Simulation summary

FeTaLiGe [F-43m] by r2SCAN -> density of states effective mass for electrons 0.94 m_0, 300 K effective density of conduction-band states N_C 2.3e+19 cm^-3, energy separation to the next conduction band 0.28 eV, hole effective mass 0.88 m_0, density of states effective mass of holes 3.6 m_0, N_v at 300 K 1.7e+20 cm^-3